DFT results

| compound | symmetry | functional | result |
|---|---|---|---|
| MgRhAuZn | Pmmm | r2SCAN | n(Rh 4d) per atom summed over filled states 8.9; occupied Rh 4d band center relative to the Fermi level -2.10 eV; n(Au 5d) per atom summed over filled states 9.8; occupied Au 5d band center relative to the Fermi level -5.35 eV; n(Zn 3d) per atom summed over filled states 10; occupied Zn 3d band center relative to the Fermi level -7.44 eV |
| Sc6Fe2Ge | Immm, orthorhombic | r2SCAN | n(Ge 4p) per atom summed over filled states 3.5; occupied Ge 4p band center relative to the Fermi level -2.61 eV |
| La4Cu2N | I4/mmm | r2SCAN | n(N 2p) per atom summed over filled states 3.9; occupied N 2p band center relative to the Fermi level -2.88 eV |
| SrPtCu2 | Pmmn, orthorhombic | r2SCAN | n(Pt 5d) per atom summed over filled states 9.4; occupied Pt 5d band center relative to the Fermi level -3.11 eV; n(Cu 3d) per atom summed over filled states 9.8; occupied Cu 3d band center relative to the Fermi level -2.87 eV |
| BiNb3Te3 | P63/m, hexagonal | r2SCAN+rVV10 | n(Bi 6s) per atom summed over filled states 1.6; occupied Bi 6s band center relative to the Fermi level -11.40 eV; n(Bi 6p) per atom summed over filled states 3.4; occupied Bi 6p band center relative to the Fermi level -3.17 eV; n(Nb 4d) per atom summed over filled states 4.4; occupied Nb 4d band center relative to the Fermi level -2.19 eV |
| CoGeS | P21 | r2SCAN | n(Co 3d) per atom summed over filled states 7.9; occupied Co 3d band center relative to the valence band maximum -1.90 eV; n(Ge 4s) per atom summed over filled states 1.5; occupied Ge 4s band center relative to the valence band maximum -8.09 eV; n(Ge 4p) per atom summed over filled states 2.5; occupied Ge 4p band center relative to the valence band maximum -3.50 eV |
| Sr3BiAs | Pmmn, orthorhombic | r2SCAN+rVV10 | n(Bi 6s) per atom summed over filled states 1.8; occupied Bi 6s band center relative to the valence band maximum -9.60 eV; n(Bi 6p) per atom summed over filled states 4.9; occupied Bi 6p band center relative to the valence band maximum -0.98 eV; n(As 4s) per atom summed over filled states 1.8; occupied As 4s band center relative to the valence band maximum -9.39 eV |
| DyPd2Si | Pnma, orthorhombic | r2SCAN | n(Dy 5d) per atom summed over filled states 2.0; occupied Dy 5d band center relative to the Fermi level -2.95 eV; n(Pd 4d) per atom summed over filled states 9.3; occupied Pd 4d band center relative to the Fermi level -3.77 eV; n(Si 3p) per atom summed over filled states 3.0; occupied Si 3p band center relative to the Fermi level -3.63 eV |
| C10H11Cl2N3Pd | P-1 | r2SCAN+rVV10 | n(H 1s) per atom summed over filled states 0.7; occupied H 1s band center relative to the valence band maximum -6.09 eV; n(Cl 3p) per atom summed over filled states 5.6; occupied Cl 3p band center relative to the valence band maximum -1.65 eV |
| GaAl(PO4)2 | C2, monoclinic | r2SCAN | n(Ga 4s) per atom summed over filled states 0.5; occupied Ga 4s band center relative to the valence band maximum -7.17 eV; n(Ga 4p) per atom summed over filled states 0.8; occupied Ga 4p band center relative to the valence band maximum -4.37 eV; n(Al 3p) per atom summed over filled states 0.7; occupied Al 3p band center relative to the valence band maximum -4.35 eV |
| SrInIrO6 | P-31c, trigonal | r2SCAN | n(In 5s) per atom summed over filled states 0.5; occupied In 5s band center relative to the Fermi level -4.86 eV; n(In 5p) per atom summed over filled states 0.6; occupied In 5p band center relative to the Fermi level -3.71 eV; n(Ir 5d) per atom summed over filled states 5.8; occupied Ir 5d band center relative to the Fermi level -5.57 eV |
| Mg6CrVO8 | P4/mmm, tetragonal | r2SCAN+U | n(Cr 3d) per atom summed over filled states 4.5; occupied Cr 3d band center relative to the Fermi level -3.54 eV; n(V 3d) per atom summed over filled states 3.6; occupied V 3d band center relative to the Fermi level -3.11 eV; n(O 2p) per atom summed over filled states 5.4; occupied O 2p band center relative to the Fermi level -7.08 eV |
| rosiaite (PbSb2O6) | - | r2SCAN | n(Sb 5p) per atom summed over filled states 1.1; occupied Sb 5p band center relative to the valence band maximum -5.04 eV; n(O 2p) per atom summed over filled states 5.0; occupied O 2p band center relative to the valence band maximum -3.02 eV |
| LiTlZnSe2 | C2/m, monoclinic | r2SCAN | n(Tl 6s) per atom summed over filled states 1.9; occupied Tl 6s band center relative to the valence band maximum -4.57 eV; n(Tl 6p) per atom summed over filled states 1.0; n(Zn 3d) per atom summed over filled states 10; occupied Zn 3d band center relative to the valence band maximum -6.58 eV; n(Se 4p) per atom summed over filled states 5.1 |
| TlCdVF6 | Imma | r2SCAN+U | n(Tl 6s) per atom summed over filled states 1.9; occupied Tl 6s band center relative to the valence band maximum -3.44 eV; n(Tl 6p) per atom summed over filled states 0.3; occupied Tl 6p band center relative to the valence band maximum -4.83 eV; n(Cd 4d) per atom summed over filled states 10; occupied Cd 4d band center relative to the valence band maximum -7.77 eV |
| cubic Laves phase CuBe2 | - | r2SCAN | n(Cu 3d) per atom summed over filled states 9.6; occupied Cu 3d band center relative to the Fermi level -3.68 eV |
| K3SbO3 | P213 | r2SCAN | n(O 2p) per atom summed over filled states 5.2; occupied O 2p band center relative to the valence band maximum -1.56 eV |
| NiPdNbTe3 | P21/m, monoclinic | r2SCAN+rVV10 | n(Ni 3d) per atom summed over filled states 8.9; occupied Ni 3d band center relative to the Fermi level -1.74 eV; n(Pd 4d) per atom summed over filled states 9.3; occupied Pd 4d band center relative to the Fermi level -3.27 eV; n(Nb 4d) per atom summed over filled states 4.3; occupied Nb 4d band center relative to the Fermi level -2.57 eV |
| La3Pt8Ag | R3m, rhombohedral | r2SCAN | n(La 5d) per atom summed over filled states 2.2; occupied La 5d band center relative to the Fermi level -3.36 eV; n(La 4f) per atom summed over filled states 0.2; occupied La 4f band center relative to the Fermi level -2.59 eV; n(Pt 5d) per atom summed over filled states 8.9; occupied Pt 5d band center relative to the Fermi level -3.36 eV |
| LaMg6Ni6 | Immm, orthorhombic | r2SCAN | n(La 5d) per atom summed over filled states 3.1; occupied La 5d band center relative to the Fermi level -2.15 eV; n(La 4f) per atom summed over filled states 0.2; occupied La 4f band center relative to the Fermi level -1.52 eV; n(Ni 3d) per atom summed over filled states 9.0; occupied Ni 3d band center relative to the Fermi level -1.57 eV |
| La2TiP2N6 | R-3m, rhombohedral | r2SCAN | n(P 3p) per atom summed over filled states 1.6; occupied P 3p band center relative to the valence band maximum -6.03 eV; n(N 2p) per atom summed over filled states 4.2; occupied N 2p band center relative to the valence band maximum -3.52 eV |
| Cs3Pb2CeSe6 | C2/m, monoclinic | r2SCAN+rVV10 | n(Cs 5p) per atom summed over filled states 6.0; occupied Cs 5p band center relative to the Fermi level -8.39 eV; n(Pb 6s) per atom summed over filled states 1.9; occupied Pb 6s band center relative to the Fermi level -6.85 eV; n(Pb 6p) per atom summed over filled states 1.6; n(Ce 5d) per atom summed over filled states 2.1 |
| Mg2PtSi2 | P4/mbm, tetragonal | r2SCAN | n(Pt 5d) per atom summed over filled states 9.1; occupied Pt 5d band center relative to the Fermi level -4.80 eV; n(Si 3p) per atom summed over filled states 3.5; occupied Si 3p band center relative to the Fermi level -4.27 eV |
| Nb2MoRh | P4/mmm, tetragonal | r2SCAN | n(Nb 4d) per atom summed over filled states 4.1; occupied Nb 4d band center relative to the Fermi level -2.85 eV; n(Mo 4d) per atom summed over filled states 5.3; occupied Mo 4d band center relative to the Fermi level -2.50 eV; n(Rh 4d) per atom summed over filled states 8.2; occupied Rh 4d band center relative to the Fermi level -3.37 eV |